[PBEsol] ordered InP0.5Sb0.5 (No. 164): volume = 23.8 Å³ per atom
[PBEsol] ordered InAs0.25Sb0.75 (No. 121), Sb_As^{0}, 32-atom cell, chemical potentials of the pure elements: defect formation energy = 0.25 eV
[HSE06] (010)-oriented MgCd2SSe2 surface (No. 36), slab thickness = 7.3 Å: mean distance to the nearest neighbour = 2.491 Å, distance between the film's outermost nuclei = 5.385 Å, shortest distance between two atoms = 2.336 Å
[HSE06] (001)-oriented YScIr surface (No. 62), slab thickness = 8.6 Å: calculated band gap = 0.00 eV
[HSE06] Sc5MnCu4 (P4/mmm): density of states within about 0.2 eV of the Fermi level = 0.549 states/eV per atom, spin polarisation near the Fermi level = 1.06 %, largest spin moment on one atom = 4.310 μB
[r2SCAN] AuSnSb (No. 61): density of states within about 0.4 eV of the Fermi level = 0.258 states/eV per atom
[PBEsol] SrNiCu2 (No. 166): density of states within about 0.2 eV of the Fermi level = 0.491 states/eV per atom, mean Fermi velocity = 4.961 10⁵ m/s
[r2SCAN] Pt2Si (I4/mmm), Co substituting for Pt, 1 in 16: mean distance from the doped site to its 10 nearest neighbours = 2.635 Å, change in volume per atom = -1.718 %